We ran DFT (LDA) on lead at the cobalt position in B2 cobalt aluminide (Pm-3m) (1 in 16) and found that its DOS within ~0.4 eV of E_F is 0.590 states/eV per atom, its spin polarization P close to the Fermi level is 4.73 %, its total magnetization of the cell is 2.326 μB and its max. atomic spin moment m_s is 0.192 μB. We ran DFT-PBEsol on tetragonal AgAuBaMg2 (I4mm) and found that its ΔH_f is -0.41 eV/atom. When monoclinic Al4As4GaN (Cm) is calculated with SevenNet-l3i5 (machine-learned potential), the ΔH_f is -0.45 eV/atom. When tetragonal La4Sr (I4/mmm) is calculated with rMS-RPBEl, the DOS within ~0.4 eV of E_F is 1.456 states/eV per atom. We ran hybrid DFT (HSE06) on a neutral native indium interstitial in triclinic ordered In0.75Ga0.25P0.25Sb0.75 (P1) (32-atom cell) and found that its calculated largest gap near E_F is 0.271 eV and its calculated ε(lowest unoccupied) − ε(highest occupied) is 0.000 eV. When Y4SiPTeSe (P2/m) is calculated with DFT (r2SCAN), the density is 5.064 g/cc, the nearest-neighbor distance averaged over all atoms is 2.876 angstrom, the a is 7.161 angstrom, the lattice parameter b is 4.129 angstrom, the c is 7.290 angstrom and the angle β between the conventional lattice vectors a and c is 109.1 degrees. We ran DFT (LDA) on the (001) facet of monoclinic NTaV2 (C2/m) (11.3 Å film) and found that its DOS within ~0.2 eV of E_F is 0.929 states/eV per atom, its spin polarization P close to the Fermi level is -14.87 % and its max. atomic spin moment m_s is 0.658 μB. When the (101) surface of Ti4NbGa3 (I4/mcm) (11.2 Å film) is calculated with DFT-PBEsol, the surface energy is 2.08 J/m2. When tin at the nitrogen position in monoclinic AgCNO (P21/m) (1 in 8) is calculated with DFT (r2SCAN) (remark: doubtful: it includes the strain energy of another functional's geometry), the energy of substitution is 2.51 eV. We ran BEEF-vdW on lead at the scandium position in rhombohedral AlLu2O6Sc (R3) (1 in 4) and found that its total magnetization of the cell is 0.996 μB and its max. atomic spin moment m_s is 0.239 μB. When a sheet of TiS5 (Cmcm) (3 layers) is calculated with r2SCAN+D3(BJ), the calculated band gap E_g is 0.00 eV. When the (010) surface of Sn6S2SeTe3 (C2/m) (12.9 Å film) is calculated with DFT (LDA), the IP is 4.66 eV. We ran MS-PBEl on the (001) surface of KAlS2 (C2/c) (5.1 Å film) (remark: doubtful: it includes the strain energy of another functional's geometry) and found that its surface energy is 0.27 J/m2. We ran rVV10 on tetragonal ordered HfTaTe0.75Se0.25 (I4mm) and found that its DOS within ~0.4 eV of E_F is 0.639 states/eV per atom and its ΔE_mix vs. P4/nmm HfTaSe and P4/nmm HfTaTe is 2.925 meV per atom. When the (110) facet of orthorhombic Au2La (Imma) (3.9 Å film) is calculated with hybrid DFT (HSE06), the DOS within ~0.2 eV of E_F is 0.686 states/eV per atom. We ran DFT-PBEsol on Os substituting for Fe in MnFePt4Ga2 (P4/mmm) (1 in 4) and found that its DOS within ~0.4 eV of E_F is 0.631 states/eV per atom, its spin polarization P close to the Fermi level is -33.38 %, its total magnetization of the cell is 26.98 μB and its max. atomic spin moment m_s is 3.696 μB. We ran DFT (r2SCAN) on the (100) surface of SrPd4In6 (I-42m) (10.5 Å film) and found that its surface energy is 1.15 J/m2. We ran DFT-PBEsol on lithium at the germanium position in inverse Heusler CoFe2Ge (1 in 8) and found that its a is 5.609 angstrom, its mean dopant–neighbour distance over the 8 closest atoms is 2.432 angstrom and its relative change in volume per atom is -0.968 %. We ran r2SCAN+D3(BJ)-ATM on the (100) facet of orthorhombic Al2InP2Sb (Imm2) (12.3 Å film) and found that its electron affinity is 4.20 eV. When the (001) facet of orthorhombic SbScV (Pnma) (12.6 Å film) is calculated with DFT-PBEsol, the vacuum work function is 3.83 eV. We ran DFT-PBEsol on I substituting for Se in a sheet of Bi2S2Se (1 in 7) and found that its vacuum work function is 4.80 eV. When lutetium at the zirconium position in cubic magnesium hexafluorozirconate (1 in 4) is calculated with r2SCAN+rVV10, the energy of substitution is 4.24 eV. When hexagonal As2PdY2 (P63mc) is calculated with AM05, the DOS within ~0.4 eV of E_F is 0.245 states/eV per atom. When the (11-20) facet of rhombohedral BaF6Mo (R-3m) (7.5 Å film) is calculated with DFT (r2SCAN), the IP is 5.63 eV. When iron at the nickel position in tetragonal Co2Ga2IrMn2Ni (P-4m2) (1 in 4) is calculated with MACE-MPA-0 (machine-learned potential), the energy of substitution is 0.42 eV. When antimony at the tin position in tetragonal cobalt distannide (I4/mcm) (1 in 16) is calculated with hybrid DFT (HSE06), the energy of substitution is 0.18 eV. When hafnium at the niobium position in hexagonal CGaNbTi (P-6m2) (1 in 8) is calculated with DFT (r2SCAN), the a is 3.098 angstrom, the c is 13.54 angstrom, the mean dopant–neighbour distance over the 3 closest atoms is 2.245 angstrom and the relative change in volume per atom is 0.816 %. When AgIn2 (I4/mcm) is measured, a = 6.883, c = 5.615 Å (CuAl2 type). We ran DFT (r2SCAN) on CuAl2-type AgIn2 and found that its a is 6.894 angstrom, its c is 5.658 angstrom, its density is 8.335 g/cc, its nearest-neighbor distance averaged over all atoms is 2.921 angstrom and its separation of the closest pair of atoms is 2.829 angstrom. When the (010) facet of orthorhombic AlInSi2Sr3 (Imm2) (11.9 Å film) is calculated with r2SCAN+SOC, the DOS within ~0.2 eV of E_F is 0.407 states/eV per atom. We ran PBEsol+DMFT on Mg2Pd9In (P4/mmm) and found that its largest screened d-shell local moment in the paramagnetic phase is 0.047 μB and its largest instantaneous d-electron local moment is 0.669 μB. When the (0001) facet of hexagonal Cu3Ga3Rh (P63/m) (8.2 Å film) is calculated with hybrid DFT (HSE06), the calculated band gap E_g is 0.00 eV. We ran DFT (r2SCAN) on the (001) facet of monoclinic Cu2HfS2Se (C2/m) (13.3 Å film) and found that its electron affinity is 3.82 eV.